First-principles data

* La2Pt3RhZn4 in #115: DFT (r2SCAN) free-carrier plasma energy without interband screening 4.06 eV, minimum unscreened plasma energy over polarizations 3.46 eV, energy of the lowest plasmon mode 10.85 eV, −Re(ε)/Im(ε) at a wavelength of 633 nm 0.22, solar absorptance of an opaque sample 40 %, T_lum (film thickness 10 nm) 27 %
* CaCu2Si2Y in #164: DFT (r2SCAN) free-carrier plasma energy without interband screening 3.83 eV, minimum unscreened plasma energy over polarizations 0.66 eV, energy of the lowest plasmon mode 2.96 eV, energy width of the transparent range above the plasmon 0.00 eV, −Re(ε)/Im(ε) at a wavelength of 633 nm 0.72, solar absorptance of an opaque sample 41 %
* Al2Au2Cu3 in #12: DFT (r2SCAN) free-carrier plasma energy without interband screening 6.47 eV, minimum unscreened plasma energy over polarizations 6.04 eV, energy of the lowest plasmon mode 13.27 eV, −Re(ε)/Im(ε) at a wavelength of 633 nm 0.60, solar absorptance of an opaque sample 30 %, T_lum (film thickness 10 nm) 25 %
* AgAl2Fe in #123: DFT (r2SCAN) free-carrier plasma energy without interband screening 4.87 eV, minimum unscreened plasma energy over polarizations 3.54 eV, energy of the lowest plasmon mode 17.12 eV, −Re(ε)/Im(ε) at a wavelength of 633 nm 0.13, solar absorptance of an opaque sample 45 %, T_lum (film thickness 10 nm) 30 %
* SrBiO3 in R-3c: DFT (r2SCAN) free-carrier plasma energy without interband screening 3.46 eV, energy of the lowest plasmon mode 1.55 eV, onset of interband transitions 2.57 eV, energy width of the transparent range above the plasmon 1.02 eV, solar absorptance of an opaque sample 62 %, T_lum (film thickness 10 nm) 94 %
* PtSb2Sr2 in #12: r2SCAN+rVV10 free-carrier plasma energy without interband screening 2.37 eV, minimum unscreened plasma energy over polarizations 1.59 eV, energy of the lowest plasmon mode 12.43 eV, solar absorptance of an opaque sample 59 %, T_lum (film thickness 10 nm) 35 %, bandwidth of hyperbolic dispersion 0.32 eV
* Al9BaCo2 in #191: DFT (r2SCAN) free-carrier plasma energy without interband screening 3.14 eV, minimum unscreened plasma energy over polarizations 2.71 eV, energy of the lowest plasmon mode 13.55 eV, solar absorptance of an opaque sample 45 %, T_lum (film thickness 10 nm) 16 %, bandwidth of hyperbolic dispersion 0.06 eV
* Au3La2PdSn4 in #115: DFT (r2SCAN) free-carrier plasma energy without interband screening 4.39 eV, minimum unscreened plasma energy over polarizations 3.34 eV, energy of the lowest plasmon mode 11.92 eV, −Re(ε)/Im(ε) at a wavelength of 633 nm 0.13, solar absorptance of an opaque sample 42 %, T_lum (film thickness 10 nm) 26 %
* Be2CuPd3 in #123: DFT (r2SCAN) free-carrier plasma energy without interband screening 6.37 eV, minimum unscreened plasma energy over polarizations 6.27 eV, energy of the lowest plasmon mode 14.45 eV, −Re(ε)/Im(ε) at a wavelength of 633 nm 0.52, solar absorptance of an opaque sample 35 %, T_lum (film thickness 10 nm) 28 %
* Cu3Ir2 in #166: DFT (r2SCAN) free-carrier plasma energy without interband screening 6.57 eV, minimum unscreened plasma energy over polarizations 6.10 eV, energy of the lowest plasmon mode 20.84 eV, −Re(ε)/Im(ε) at a wavelength of 633 nm 0.73, solar absorptance of an opaque sample 25 %, T_lum (film thickness 10 nm) 17 %
* PrZn2Al2 in I4/mmm: DFT (r2SCAN) free-carrier plasma energy without interband screening 4.89 eV, minimum unscreened plasma energy over polarizations 3.83 eV, energy of the lowest plasmon mode 13.60 eV, solar absorptance of an opaque sample 40 %, T_lum (film thickness 10 nm) 19 %, bandwidth of hyperbolic dispersion 0.00 eV
* ordered Ba0.75Ca0.25Mg2 in #160: DFT (r2SCAN) free-carrier plasma energy without interband screening 2.88 eV, minimum unscreened plasma energy over polarizations 2.63 eV, energy of the lowest plasmon mode 9.06 eV, −Re(ε)/Im(ε) at a wavelength of 633 nm 1.5, solar absorptance of an opaque sample 29 %, T_lum (film thickness 10 nm) 46 %
* Li3Rh4W in #139: DFT (r2SCAN) free-carrier plasma energy without interband screening 4.70 eV, minimum unscreened plasma energy over polarizations 4.35 eV, energy of the lowest plasmon mode 9.80 eV, −Re(ε)/Im(ε) at a wavelength of 633 nm 0.17, solar absorptance of an opaque sample 35 %, T_lum (film thickness 10 nm) 16 %
* AlPtRh6 in #12: DFT (r2SCAN) free-carrier plasma energy without interband screening 3.67 eV, minimum unscreened plasma energy over polarizations 3.29 eV, −Re(ε)/Im(ε) at a wavelength of 633 nm 0.89, solar absorptance of an opaque sample 23 %, T_lum (film thickness 10 nm) 12 %, bandwidth of hyperbolic dispersion 0.00 eV
* LaCo2B6 in Immm: DFT (r2SCAN) free-carrier plasma energy without interband screening 2.82 eV, minimum unscreened plasma energy over polarizations 1.71 eV, energy of the lowest plasmon mode 17.82 eV, solar absorptance of an opaque sample 50 %, T_lum (film thickness 10 nm) 31 %, bandwidth of hyperbolic dispersion 0.00 eV
* LaMgRh4 in #216: DFT (r2SCAN) free-carrier plasma energy without interband screening 4.12 eV, energy of the lowest plasmon mode 9.52 eV, −Re(ε)/Im(ε) at a wavelength of 633 nm 0.46, solar absorptance of an opaque sample 33 %, T_lum (film thickness 10 nm) 26 %, avg. Im ε_inter for λ from 800 to 2500 nm 61
* Ti3CrRh2 in P4/mmm: DFT (r2SCAN) free-carrier plasma energy without interband screening 3.86 eV, minimum unscreened plasma energy over polarizations 2.73 eV, energy of the lowest plasmon mode 10.24 eV, solar absorptance of an opaque sample 42 %, T_lum (film thickness 10 nm) 22 %, bandwidth of hyperbolic dispersion 0.00 eV
* Al4Co2GaZr in #139: DFT (r2SCAN) free-carrier plasma energy without interband screening 3.25 eV, minimum unscreened plasma energy over polarizations 2.13 eV, energy of the lowest plasmon mode 17.39 eV, solar absorptance of an opaque sample 48 %, T_lum (film thickness 10 nm) 24 %, bandwidth of hyperbolic dispersion 0.00 eV
* tricopper arsenide (Cu3As) in #221: DFT (r2SCAN) free-carrier plasma energy without interband screening 7.51 eV, energy of the lowest plasmon mode 16.71 eV, −Re(ε)/Im(ε) at a wavelength of 633 nm 0.38, solar absorptance of an opaque sample 33 %, T_lum (film thickness 10 nm) 38 %, avg. Im ε_inter for λ from 800 to 2500 nm 15
* BCa2Pt6Zn in #166: DFT (r2SCAN) free-carrier plasma energy without interband screening 3.98 eV, minimum unscreened plasma energy over polarizations 3.37 eV, solar absorptance of an opaque sample 45 %, T_lum (film thickness 10 nm) 23 %, bandwidth of hyperbolic dispersion 0.00 eV, avg. Im ε_inter for λ from 800 to 2500 nm 23
* IrPtRhY3Zn3 in #174: DFT (r2SCAN) free-carrier plasma energy without interband screening 3.71 eV, minimum unscreened plasma energy over polarizations 3.53 eV, energy of the lowest plasmon mode 13.84 eV, −Re(ε)/Im(ε) at a wavelength of 633 nm 0.27, solar absorptance of an opaque sample 39 %, T_lum (film thickness 10 nm) 27 %
* Ag3Sc3Zr2 in #71: DFT (r2SCAN) free-carrier plasma energy without interband screening 3.38 eV, minimum unscreened plasma energy over polarizations 2.97 eV, energy of the lowest plasmon mode 12.49 eV, −Re(ε)/Im(ε) at a wavelength of 633 nm 0.32, solar absorptance of an opaque sample 40 %, T_lum (film thickness 10 nm) 31 %
* Al2RhRu in #123: DFT (r2SCAN) free-carrier plasma energy without interband screening 5.97 eV, minimum unscreened plasma energy over polarizations 5.90 eV, energy of the lowest plasmon mode 20.98 eV, −Re(ε)/Im(ε) at a wavelength of 633 nm 0.01, solar absorptance of an opaque sample 43 %, T_lum (film thickness 10 nm) 38 %
* Cu3Ga5Y2 in #115: DFT (r2SCAN) free-carrier plasma energy without interband screening 5.32 eV, minimum unscreened plasma energy over polarizations 5.16 eV, energy of the lowest plasmon mode 14.22 eV, −Re(ε)/Im(ε) at a wavelength of 633 nm 0.12, solar absorptance of an opaque sample 39 %, T_lum (film thickness 10 nm) 28 %